DFT results

One impact of a neutral 25 eV Ne atom on amorphous SiO2 (1.4 free OH nm⁻²) (incident along the normal, aimed at a point 0.1 Å from the highest Si atom, on a line that passes 1.28 Å from O at the top and 1.96 Å from H 0.1 Å above the top, slab at 0 K) was studied in r²SCAN molecular dynamics (remark: not checked against measurements; one trajectory, not a mean; a learned potential made the glass), where its exit angle of the reflected Ne (from the normal) equals 54 degrees and its scattering angle of the reflected Ne (from its incident direction) equals 126 degrees.